Simulation summary

We ran r2SCAN+rVV10 on the interface between Pd(001) and SnO2(100) (remark: this method failed a lab check: a work of adhesion's change between two substrates) and found that its ideal work of separation is 1.44 J m-2, its Wad (capped at 2γ_metal) is 1.44 J m-2 and its contact angle is 108 degrees.
When the interface between Ag(111) and BaWO4(101) is calculated with r2SCAN+rVV10 with HSE06 band edges, the barrier height ΦBn is 2.91 eV.